{"formula": "LiSc4O5", "sg": "I4/m", "xc": "r2SCAN", "net magnetic moment μ [μB per atom]": 0.00}
{"formula": "Sc2InS", "sg": "P63/mmc", "xc": "r2SCAN", "bulk modulus [GPa]": 82}
{"formula": "Ca2TiWO6", "sg": "P21/c", "xc": "r2SCAN+U+rVV10", "calculated E_gap [eV]": 0.90}
{"formula": "EuTb2S4", "sg": "I-42d", "xc": "r2SCAN", "rigidity modulus [GPa]": 41, "modulus of elasticity [GPa]": 103}
{"formula": "LuInO3", "sg": "Ibca", "case": "temperature: 300", "xc": "r2SCAN", "lattice thermal conductivity along the most conductive direction at 300 K (BTE, r2SCAN) [W/m-K]": 10.95, "isotope-pure κph at T = 300 K, averaged over directions (BTE, r2SCAN) [W/m-K]": 10.36, "Γ_4ph/Γ_total of heat-carrying phonons at 300 K (r2SCAN, BTE) [%]": 3.1, "MFP below which phonons contribute 50% of κ_lat at 300 K (r²SCAN, BTE) [nm]": 113.1, "lattice thermal conductivity κa at 300 K from r2SCAN BTE calculations [W/m-K]": 10.95, "κ_lat,b (300 K, BTE, r2SCAN) [W/m-K]": 10.39}
{"formula": "Hf4GaN2", "sg": "Cmcm", "xc": "r2SCAN", "rigidity modulus [GPa]": 104, "modulus of elasticity [GPa]": 266}
{"formula": "Pd13Ge2", "sg": "P-1", "case": "pair: Ge Pd", "xc": "a learned potential, in random cells that it relaxed and DFT didn't", "MLIP ordering energy (MLIP-relaxed cells, no DFT relaxation) [meV/atom]": 24}
{"formula": "chalcopyrite zinc germanium phosphide", "case": "donors: 5, acceptors: 5, bias: 0.7", "xc": "Kwant, on bands from HSE06 with spin-orbit coupling", "remark": "or less, for an indirect gap, without phonons", "peak forward tunneling current density [log₁₀ of A/cm²]": -6}
{"formula": "Ni3PdSi4", "sg": "Pm", "xc": "r2SCAN", "density [g/cm^3]": 6.48, "decomposition energy (negative if stable) [meV/atom]": 33, "energy of cohesion [eV atom⁻¹]": 5.05, "DOS at the Fermi level [per eV per atom]": 0.26}
{"formula": "kesterite copper zinc germanium sulfide", "sg": "I-4", "case": "temperature: 300", "xc": "r2SCAN", "lattice thermal conductivity along the c axis at 300 K (BTE, r2SCAN) [W/m-K]": 8.23}
{"formula": "HgCd4Te5", "sg": "R3m", "xc": "r2SCAN, of the electrons alone, at long wavelengths", "birefringence magnitude": 0.082, "RI": 2.964}
{"formula": "PtGeTe", "sg": "P213", "xc": "HSE06", "electron complexity factor (HSE06)": 2, "HSE06 electron effective mass along the lightest direction [m_e]": 0.96, "HSE06 conduction-band effective mass in the heavy-mass direction [m_e]": 0.96, "minimum vertical separation between the two lowest conduction bands near the CBM (HSE06) [eV]": 0.00, "assured electron complexity factor (HSE06)": 1.9, "assured HSE06 electron DOS effective mass [m_e]": 1.49}
{"formula": "CaRuO3", "sg": "Pnma", "case": "(010) surface", "xc": "r2SCAN", "surface energy [J m⁻²]": 1.41}
{"formula": "TbFeB", "sg": "P4/nmm", "xc": "r2SCAN", "ΔEf [eV atom⁻¹]": -0.32}
{"formula": "Sc3As2S", "sg": "Immm", "xc": "r2SCAN+rVV10", "net magnetic moment μ [μB per atom]": 0.00}
{"formula": "wurtzite-derived Zn3MoN4", "case": "temperature: 900, bands: hse06, doping: 19", "xc": "Boltzmann transport at a constant relaxation time (r2SCAN's bands fitted to HSE06's, with spin-orbit coupling)", "p-type Seebeck coefficient S (10¹⁹ cm⁻³, 900 K, CRTA) [μV K⁻¹]": 533, "transport effective mass at a hole density of 10¹⁹ cm⁻³ and 900 K [m_e]": 2.34, "Fermi surface complexity factor at a hole concentration of 10¹⁹ cm⁻³ and 900 K": 0.8, "power factor S²σ at optimal hole doping at 900 K for a relaxation time of 10 fs [μW/(cm K²)]": 27.8, "best-axis power factor S²σ at optimal hole doping at 900 K for a relaxation time of 10 fs [μW/(cm K²)]": 33.8, "thermoelectric power factor (PF) anisotropy ratio, best/worst axis, with hole doping optimised for the best axis (T = 900 K)": 1.7}
{"formula": "alpha-quartz beryllium fluoride(11-21)", "xc": "r2SCAN", "surface energy [J m⁻²]": 0.89}
{"formula": "TiSnO4", "sg": "Cmm2", "xc": "PBEsol", "bulk modulus [GPa]": 183}
{"formula": "melilite-type Sr2MgGe2O7", "xc": "r2SCAN+rVV10", "ΔEf [eV atom⁻¹]": -2.65}
{"formula": "Sr2GaSbO6", "sg": "R-3", "xc": "r2SCAN", "calculated minimum direct energy gap [eV]": 2.33}
{"formula": "CrMnAs2(0 1 1)", "sg": "Pmn21", "xc": "r2SCAN", "surface energy [J m⁻²]": 0.92}
{"formula": "HgGa4As4Se", "sg": "R3m", "xc": "r2SCAN", "lattice thermal conductivity along the most conductive direction at 300 K (BTE, r2SCAN) [W/m-K]": 5.64}
{"formula": "FeZrSbO6", "sg": "P312", "xc": "r2SCAN", "remark": "without LO-TO splitting", "highest phonon wavenumber at q = 0 (without LO–TO splitting) [1/cm]": 737}
{"formula": "Ti2ZnN", "sg": "P63/mmc", "xc": "r2SCAN", "transport spin polarization (negative if minority spins dominate) [%]": 0.00, "smallest principal plasma frequency [eV]": 2.65, "highest Drude plasma frequency along any direction [eV]": 4.02, "ρλ product [10⁻¹⁶ Ω m²]": 15.0, "ρ × λ (best axis) [10⁻¹⁶ Ω m²]": 12.2, "resistivity–mean free path product along the least favorable axis [10⁻¹⁶ Ω m²]": 27.3}
{"formula": "MgCr2O4 (magnesium chromite)", "sg": "Fd-3m", "case": "temperature: 300", "xc": "Boltzmann equation in PET-OMat, on a structure that the potential relaxed and DFT didn't", "mean lattice thermal conductivity κL at 300 K (BTE, machine learning potential) [W/m-K]": 51.43, "BTE-calculated κ_latt in the direction of easiest heat flow at 300 K (ML interatomic potential) [W/m-K]": 51.43, "smallest eigenvalue of κ_lat (ML potential, phonon BTE, T = 300 K) [W/m-K]": 51.43, "max/min LTC anisotropy at 300 K (MLIP-BTE)": 1.00, "isotopically pure mean κL at 300 K (MLIP, BTE) [W/m-K]": 52.50, "mean relative phonon linewidth at 300 K (BTE, machine-learning potential) [%]": 0.40}
{"formula": "Bi2SiO5 (bismuth metasilicate)", "sg": "Cmc21", "case": "temperature: 300, mass of: Si, mass: 72.6", "xc": "Boltzmann equation in the hybrid HSE06, with Si's mass set to 72.6", "κC/(κP + κC) at T = 300 K (phonon BTE, HSE06, mass substitution on one element) [%]": 25.49, "relative contribution of four-phonon processes to the scattering of heat-carrying modes at 300 K, from the HSE06 Boltzmann transport equation with the atomic mass of one element modified [%]": 21.9, "median mean free path for heat conduction at 300 K from the phonon Boltzmann equation with HSE06 and a modified mass for one element [nm]": 3.8, "a-axis lattice thermal conductivity at 300 K (BTE, HSE06, atomic mass of one element modified) [W/m-K]": 1.09, "lattice thermal conductivity along the b axis at 300 K from the Boltzmann transport equation in HSE06 with the atomic mass of one element changed [W/m-K]": 1.47, "lattice thermal conductivity along the c axis at 300 K (BTE, HSE06) with the atomic mass of one element altered [W/m-K]": 2.64}
{"formula": "Sb4TeS2", "sg": "R-3m", "xc": "Meep, on r2SCAN+rVV10", "wire-grid extinction ratio (ER) at λ = 193 nm [dB]": 10.4, "193 nm transmittance as a wire-grid polarizer [%]": 25}
{"formula": "YZr4N6", "sg": "Cmcm", "xc": "r2SCAN", "calculated E_gap [eV]": 0.00}
{"formula": "Ga2Si2O7", "sg": "C2/c", "case": "(100) surface", "xc": "r2SCAN+rVV10", "surface energy [J m⁻²]": 1.07}
{"formula": "SrAg2GeS4", "sg": "I222", "experiment": "SrAg2GeS4 (tetragonal, I-42m): density = 4.688 g/cm³ (calculated from X-ray cell)", "xc": "HSE06", "calculated minimum direct energy gap [eV]": 1.80, "density [g/cm^3]": 4.58, "decomposition energy (negative if stable) [meV/atom]": -19}
{"formula": "Fe2Co3Al", "sg": "Cmmm", "xc": "Meep, on r2SCAN", "wire-grid extinction ratio (ER) at λ = 248 nm [dB]": 20.3, "248 nm transmittance as a wire-grid polarizer [%]": 44}
{"formula": "ZnAs (zinc monoarsenide)", "sg": "Pbca", "xc": "r2SCAN", "net magnetic moment μ [μB per atom]": 0.00}